CsHgBr$_{3}$ in Pm-3m, P = 0.5 GPa by PBE => density of electronic states g(E) within roughly 0.2 eV on either side of the Fermi level 0.144 states/eV per atom
Cr$_{3}$Si in Pm-3n by WC => density of electronic states g(E) within roughly 0.2 eV on either side of the Fermi level 0.676 states/eV per atom
CuAl2-type In$_{2}$Cu in I4/mcm by PBEsol => density of electronic states g(E) within roughly 0.2 eV on either side of the Fermi level 0.365 states/eV per atom, polarization-averaged intraband plasma energy 8.976 eV, basal-plane Drude plasma energy ħω_p 8.921 eV, ħω_p,c 9.084 eV, directionally averaged resistivity–mean free path product 8.202 10⁻¹⁶ Ω m², resistivity–mean free path product in the basal plane 8.361 10⁻¹⁶ Ω m²
L12 La3In in Pm-3m, +1% biaxial strain in the (110) plane by r2SCAN => density of electronic states g(E) within roughly 0.2 eV on either side of the Fermi level 1.385 states/eV per atom, strain energy E$_{s}$ 1.454 meV per atom, half-trace of the in-plane stress tensor (compression negative) 0.704 GPa
Ru4Mn3 in R3, at 10 GPa by PBE => density of electronic states g(E) within roughly 0.2 eV on either side of the Fermi level 1.215 states/eV per atom, spin polarisation of the electronic states near the Fermi level 3.45 %, maximum atom-resolved spin moment 1.333 Bohr magnetons
NbSSe, sheet by PBE => density of electronic states g(E) within roughly 0.2 eV on either side of the Fermi level 0.939 states/eV per atom, average in-plane Young's modulus of the sheet 84.22 N/m
Co$_{2}$NiPt in I4/mmm by AM05 => density of electronic states g(E) within roughly 0.2 eV on either side of the Fermi level 1.137 states/eV per atom, ⟨v$_{F}$⟩ 2.989 10⁵ m/s, spin polarisation of the electronic states near the Fermi level -68.62 %, maximum atom-resolved spin moment 1.693 Bohr magnetons
ScAg2Cd in Fm-3m by r2SCAN => density of electronic states g(E) within roughly 0.2 eV on either side of the Fermi level 0.604 states/eV per atom, ⟨v$_{F}$⟩ 5.438 10⁵ m/s
Sr2HfRuO6 in I4/m by r2SCAN => density of electronic states g(E) within roughly 0.2 eV on either side of the Fermi level 0.266 states/eV per atom, spin polarisation of the electronic states near the Fermi level -100 %, maximum atom-resolved spin moment 1.477 Bohr magnetons
dhcp Co in P6$_{3}$/mmc by vdW-DF-cx => density of electronic states g(E) within roughly 0.2 eV on either side of the Fermi level 0.912 states/eV per atom, ⟨v$_{F}$⟩ 3.226 10⁵ m/s, spin polarisation of the electronic states near the Fermi level -63.28 %, maximum atom-resolved spin moment 1.601 Bohr magnetons; vs measured: Co (phase not stated): ordered moment = 1.71 μB (for Co, spin moment, 3d plus 4s, neutron diffraction)
CdZn$_{3}$O$_{4}$ in P4mm by PBE+D3(BJ) => density of electronic states g(E) within roughly 0.2 eV on either side of the Fermi level 0.070 states/eV per atom
Fe$_{2}$PtNi$_{5}$ in Pmmm, (001) plane strained biaxially by -3% by PBE => density of electronic states g(E) within roughly 0.2 eV on either side of the Fermi level 0.824 states/eV per atom, spin polarisation of the electronic states near the Fermi level -58.51 %, maximum atom-resolved spin moment 2.936 Bohr magnetons, strain energy E$_{s}$ 19.63 meV per atom, half-trace of the in-plane stress tensor (compression negative) -9.266 GPa